With RPBE//r²SCAN+rVV10, we obtain for the reaction O-H* + (O)2InMe* → (O)3In* + CH4 (later ligand exchange; following O-H* + InMe3 → O-InMe2* + CH4 and then O-H* + O-InMe2* → (O)2InMe* + CH4; the grafted In is bonded to two O of the surface) on amorphous SiO<sub>2</sub> surface bearing 4.1 OH groups per nm² (slab model with a 1.45 nm² lateral cell) (remark: r2SCAN+rVV10 missed its lab check on barriers; may be largely strain; one patch of a glass that a learned potential made) an activation barrier, largest rise from a minimum to a saddle of 1.72 eV.

Calculations on dissociation of adsorbed CH<sub>3</sub>C(CH<sub>2</sub>)CH<sub>3</sub> into CH<sub>3</sub>C(CH<sub>2</sub>)CH<sub>2</sub>* and H* on Al-terminated Ni<sub>2</sub>Al<sub>3</sub>(10-11) with harmonic transition-state theory on RPBE//rev-vdW-DF2 yield a log10(k<sub>f</sub>/s⁻¹) at 200 °C of 1.1, a log10(k<sub>f</sub>/s⁻¹) at 300 °C of 3.3, a log10(k<sub>f</sub>/s⁻¹) at 400 °C of 4.7, a log10(k<sub>rev</sub>/s⁻¹) at 300 °C, per site at unit coverages of 1.9 and a log10 of the reactive sticking coefficient at 300 °C of -8.9.

Calculations on Al on Y's site next to F on O's site in cubic Y2O3 (Ia-3) (charge 0, C1 symmetry) with DFT-r2SCAN yield a mean separation of the defect's aluminum atom from 4 neighbouring oxygen atoms of 1.849 angstrom, a mean separation of the defect's fluorine atom from 2 neighbouring yttrium atoms of 2.269 angstrom and a total spin magnetic moment of 1 Bohr magnetons.

Calculations on an O atom (bonded to 1 In and 2 Ga; 3.92 Å from the defect) at an O vacancy holding two H (charge +2; as one H on metal and a hydroxyl; the missing O was bonded to 1 In, 1 Ga and 1 Zn; nearest metals Zn at 1.9 Å, Ga at 1.9 Å, In at 2.3 Å, Ga at 3.3 Å and In at 3.7 Å) in a-InGaZnO (In:Ga:Zn = 3:2:1) with DFT-r2SCAN (remark: not checked against measurements; a learned potential made the glass; without the cell's charged background, about 0.2 eV higher per unit of positive charge; with the core hole its sign may differ) yield an initial-state O 1s core-level binding energy shift relative to the O average in the defect-free film of 0.30 eV and an initial-state O 1s core-level binding energy shift relative to the same atom in the defect-free structure of -0.10 eV.

Calculations on CH<sub>2</sub>CNHCH adsorbed on the Ni(111) surface with optB88-vdW//rev-vdW-DF2 (remark: the same calculation in rev-vdW-DF2 missed its lab check) yield a ΔE<sub>f</sub> (vs. CH<sub>4</sub>(g), NH<sub>3</sub>(g), H<sub>2</sub>(g)) of 3.70 eV.

Calculations on the Ge(GeH<sub>3</sub>)(OH)F-GeH<sub>3</sub> + CH3COOOH reaction (aqueous Ge-Ge oxidation, cluster model of Ge) (stepwise oxidative pathway, 1 M etchant, 3 added explicit waters) with r²SCAN-D4/SMD//B3LYP-D4 (remark: this method missed its lab check; B3LYP-D4 and ωB97M-V disagree, so the saddle may be misplaced; ωB97M-V's barriers for Ge and SiGe are far above those from measured etch rates) yield a free energy of activation ΔG<sub>act</sub> (25 °C, max. rise from reactants or any prior minimum) of 48.8 kJ/mol and a log10 k (Eyring, per bond, k in s⁻¹, 25 °C, 1 M etchant) of 4.2.

With LAK on r²SCAN geometries, we obtain for an O atom (bonded to 1 In and 2 Ga at 1.89 to 2.14 Å) in amorphous In-Ga oxide (In:Ga = 2:1) (defect-free, quenched sample 5) (remark: such values missed their lab check; a learned potential made the glass) a ¹⁷O NMR quadrupolar coupling parameter C_Q of 4.48 MHz.

With DFT-r2SCAN, we obtain for a Ga atom (bonded to 4 O; 3.08 Å from the defect) at an O vacancy holding one H (charge +1; as H on metal; the missing O was bonded to 1 In and 2 Ga; nearest metals Ga at 2.0 Å, In at 2.1 Å, Ga at 2.2 Å, Ga at 3.1 Å and In at 3.6 Å) in a-InGaZnO (In:Ga:Zn = 1:4:1) (remark: such values missed their lab check; a learned potential made the glass) a C_Q(⁷¹Ga) of 21.6 MHz and an asymmetry η<sub>Q</sub> of the quadrupole coupling tensor of 0.22.

Calculations on the aqueous cleavage of the Si-O bond of Si(CH3)(OH)2-OSi(OH)3 (a cluster model of a low-k organosilicate) by HF2⁻ with NH4⁺ (3 further explicit waters, etchant at 1 mol/L, its parts already together, associative path) with ωB97M-V/SMD//B3LYP-D4 (remark: this method missed its lab check) yield a Gibbs energy ΔG at 25 °C of the third intermediate (an adduct) referenced to infinitely separated reactants of 47.8 kJ/mol and a Gibbs free energy change from the separated reactants to the product complex at 25 °C of 9.7 kJ/mol.

Calculations on the reaction SbH* → Sb* + H* (decomposition of an adsorbed fragment; the group's H moves to a surface Ge atom that is three or more bonds from its site) bridging neighbouring atoms of two dimers in one row (Ge and Ge) on otherwise uncovered germanium (001) surface with 2×1 periodicity (slab model with a 2.56 nm² lateral cell) with HSE06-D3(BJ)//r²SCAN+rVV10 (remark: r2SCAN+rVV10 missed its lab check on barriers) yield a forward reaction barrier, E<sub>a</sub>,fwd of 1.36 eV and an activation energy for the back reaction of 1.70 eV.

With r²SCAN+rVV10//rev-vdW-DF2, we obtain for cleavage of CO<sub>2</sub>* into CO* + O* on a D0₂₃ ZrAl<sub>3</sub>(110) slab terminated by Al (remark: the same calculation in rev-vdW-DF2 missed its lab check) a forward activation barrier from the adsorbed reactant of 0.20 eV and an E<sub>TS</sub> relative to the gas-phase reactant of -0.85 eV.

Calculations on C on N's site next to O on N's site in wurtzite AlN (P63mc) (charge -1, spin 1/2, about Cs symmetry, nucleus: Al with 4 N at 1.86 to 1.91 Å, 3.11 Å from the atom with the most spin, mean of 2 alike) with r²SCAN on HSE06 geometries (remark: this charge is never the stable one) yield an e²qQ/h of ²⁷Al of -3.22 MHz and a Voronoi atomic spin population ρ of 0.011 electrons.